DFT results

With r²SCAN, we obtain for H_i in a-SnO2 (156-atom supercell, sample 2, E_F at the CBM, referenced to ½H2) (remark: a learned potential made the glass; not checked against measurements) a formation energy of the most favorable site in the +1 charge state of -2.02 eV and a defect formation energy at the lowest-energy site (q = -1, only the hydride counted for q = -1) of 0.81 eV.